When the 6-cation-layer unsupported (101) slab of anatase TiO2 (space group I41/amd) (2×1 cell, bare, doped with 1 Si for Ti per 39 Å² cell, dopants in the second cation layer) is calculated with r²SCAN on r²SCAN+rVV10 geometries (remark: the same calculation in r2SCAN+rVV10 missed its lab check), the segregation energy relative to the film center (negative = favorable) is -0.077 eV per Si. We ran one-shot HSE06 on r²SCAN+rVV10 orbitals and geometries on C2/m β-Ga2O3 as a free-standing (100) film of 6 cation layers (indexed on a 12.2 × 3.0 × 5.8 Å cell, 2×1 cell, bare, doped with 1 Si for Ga and 1 N for O per 35 Å² cell, dopants in the outermost cation layer) (remark: the same calculation in r2SCAN+rVV10 missed its lab check) and found that its segregation energy relative to the film center (negative = favorable) is 0.178 eV per Si.